First-principles data

When Na4AuIBrCl [P2/m] is calculated with DFT-r2SCAN, the minimum first-shell distance around Au is 3.031 angstrom and the first-shell Au bond distance (max.) is 3.042 angstrom.